First-principles data

Q: What does PBE0-D3(BJ) give for the gas-phase reaction MoCl2(OH)3 → MoCl(OH)3 + Cl?
A: The Mo-Cl distance to the leaving ligand in the reactant is 2.407 Å, the total Wiberg-Mayer bond order to the leaving ligand is 0.58, the relaxed force constant of the bond that breaks is 124 N/m, the Bader charge on the leaving ligand in the reactant is -0.63 e and the electronic dissociation energy to unrelaxed fragments is 351 kJ/mol.

Task: estimate the PBE0-D3(BJ) result for the gas-phase reaction MoCl(NMe2)4 → Mo(NMe2)4 + Cl.
Answer: Mo-Cl distance to the leaving ligand in the reactant 2.481 Å, total Wiberg-Mayer bond order to the leaving ligand 0.49, relaxed force constant of the bond that breaks 98 N/m, Bader charge on the leaving ligand in the reactant -0.69 e and electronic dissociation energy to unrelaxed fragments 410 kJ/mol

Task: estimate the PBE0-D3(BJ) result for the gas-phase reaction MoCl3(OH)2 → MoCl2(OH)2 + Cl.
Answer: Mo-Cl distance to the leaving ligand in the reactant 2.376 Å, total Wiberg-Mayer bond order to the leaving ligand 0.65, relaxed force constant of the bond that breaks 129 N/m, Bader charge on the leaving ligand in the reactant -0.59 e and electronic dissociation energy to unrelaxed fragments 316 kJ/mol

Task: estimate the PBE0-D3(BJ) result for the gas-phase reaction MoCl4(NCMe)2 → MoCl3(NCMe)2 + Cl (NCMe: acetonitrile).
Answer: Mo-Cl distance to the leaving ligand in the reactant 2.331 Å, total Wiberg-Mayer bond order to the leaving ligand 0.79, relaxed force constant of the bond that breaks 174 N/m, Bader charge on the leaving ligand in the reactant -0.56 e and electronic dissociation energy to unrelaxed fragments 319 kJ/mol